Simulation summary

Crystal	Case	Theory	Remark	Result
Sc + Nb system (two neutral atoms in free space)	lowest state identified, spin-unrestricted SCF	scalar-relativistic MP2	less sure, as one determinant describes the pair poorly; unlike r2SCAN's	net number of unpaired electrons at 2 Å 0.00
H + Cd system (two neutral atoms in free space)	lowest state identified, spin-unrestricted SCF	scalar-relativistic r2SCAN	-	net number of unpaired electrons at 0.25 Å 1; net number of unpaired electrons at 0.3 Å 1; net number of unpaired electrons at 0.35 Å 1; net number of unpaired electrons at 0.4 Å 1; net number of unpaired electrons at 0.45 Å 1; net number of unpaired electrons at 0.5 Å 1
Si + Ir system (two neutral atoms in free space)	lowest state identified, spin-unrestricted SCF	scalar-relativistic Hartree-Fock	unlike r2SCAN's	net number of unpaired electrons at 0.25 Å 3; net number of unpaired electrons at 0.5 Å 3; net number of unpaired electrons at 1 Å 3
C + Ne system (two neutral atoms in free space)	lowest state identified, spin-unrestricted SCF	scalar-relativistic r2SCAN	-	net number of unpaired electrons at 1.4 Å 2; net number of unpaired electrons at 1.5 Å 2; net number of unpaired electrons at 1.6 Å 2; net number of unpaired electrons at 1.8 Å 2; net number of unpaired electrons at 2 Å 2; net number of unpaired electrons at 2.2 Å 2
Na + Rh system (two neutral atoms in free space)	lowest state identified, spin-unrestricted SCF	scalar-relativistic CCSD(T)	unlike r2SCAN's	net number of unpaired electrons at 0.25 Å 0.00
He + In system (two neutral atoms in free space)	lowest state identified, spin-unrestricted SCF	scalar-relativistic r2SCAN	-	net number of unpaired electrons at 0.3 Å 3; net number of unpaired electrons at 0.35 Å 3; net number of unpaired electrons at 0.4 Å 3; net number of unpaired electrons at 0.45 Å 3; net number of unpaired electrons at 0.5 Å 3; net number of unpaired electrons at 0.6 Å 3
Be + Y system (two neutral atoms in free space)	lowest state identified, spin-unrestricted SCF	scalar-relativistic r2SCAN	-	net number of unpaired electrons at 2.4 Å 3
Tc + Pt system (two neutral atoms in free space)	lowest state identified, spin-unrestricted SCF	scalar-relativistic MP2	less sure, as one determinant describes the pair poorly; unlike r2SCAN's	net number of unpaired electrons at 1.1 Å 1
Ti + Mn system (two neutral atoms in free space)	lowest state identified, spin-unrestricted SCF	scalar-relativistic r2SCAN	-	net number of unpaired electrons at 0.2 Å 3; net number of unpaired electrons at 0.25 Å 1; net number of unpaired electrons at 0.3 Å 1; net number of unpaired electrons at 0.35 Å 1; net number of unpaired electrons at 0.4 Å 3; net number of unpaired electrons at 0.45 Å 3
Mg + Sn system (two neutral atoms in free space)	lowest state identified, spin-unrestricted SCF	scalar-relativistic r2SCAN	-	net number of unpaired electrons at 1.2 Å 2; net number of unpaired electrons at 1.3 Å 2; net number of unpaired electrons at 1.4 Å 2; net number of unpaired electrons at 1.5 Å 2; net number of unpaired electrons at 1.6 Å 2; net number of unpaired electrons at 1.8 Å 2
an isolated pair of neutral Xe and La atoms	lowest electronic state found, spin-unrestricted	scalar-relativistic MP2	less sure, as one determinant describes the pair poorly; unlike r2SCAN's	net number of unpaired electrons at 1.4 Å 1
Cu + Ru system (two neutral atoms in free space)	lowest state identified, spin-unrestricted SCF	scalar-relativistic r2SCAN	spin-contaminated, so the true ground state's may differ	net number of unpaired electrons at 1.5 Å 1
Al + Re system (two neutral atoms in free space)	lowest state identified, spin-unrestricted SCF	scalar-relativistic r2SCAN	-	net number of unpaired electrons at 0.6 Å 0.00; net number of unpaired electrons at 0.9 Å 0.00; net number of unpaired electrons at 1 Å 0.00; net number of unpaired electrons at 1.1 Å 0.00; net number of unpaired electrons at 1.2 Å 2; net number of unpaired electrons at 1.3 Å 2
Ti + Ir system (two neutral atoms in free space)	lowest state identified, spin-unrestricted SCF	scalar-relativistic MP2	unlike r2SCAN's	net number of unpaired electrons at 0.45 Å 1
Rb + Sr system (two neutral atoms in free space)	lowest state identified, spin-unrestricted SCF	scalar-relativistic r2SCAN	-	net number of unpaired electrons at 0.7 Å 1; net number of unpaired electrons at 0.8 Å 1; net number of unpaired electrons at 0.9 Å 1; net number of unpaired electrons at 1 Å 1; net number of unpaired electrons at 1.1 Å 1; net number of unpaired electrons at 1.2 Å 3
an isolated pair of neutral Ge and Lu atoms	lowest electronic state found, spin-unrestricted	scalar-relativistic r2SCAN	-	net number of unpaired electrons at 1.4 Å 1; net number of unpaired electrons at 1.5 Å 1; net number of unpaired electrons at 1.6 Å 1; net number of unpaired electrons at 1.8 Å 1; net number of unpaired electrons at 2 Å 1; net number of unpaired electrons at 2.2 Å 1